single Cl atom on CoAl(110) (Al/Co termination) with 13.2 preadsorbed Al per nm², in-plane cell area 0.91 nm² by optB88-vdW//rev-vdW-DF2 (remark: the same calculation in rev-vdW-DF2 missed its lab check on clean surfaces; the surface itself rearranges) -> adsorbate binding energy (negative = attractive) -4.10 eV, ΔΔE_ads vs. clean surface (positive = weaker binding) -0.35 eV